DFT results

Crystal  System  Theory  Remark  max. atomic spin moment ms [μB]
B2C8N8Zn  neutral C monovacancy (V_C) (site 1 of 2) in a sheet, 19-site supercell  GGA-PBEsol  doubtful: two programs disagree under PBEsol  0.659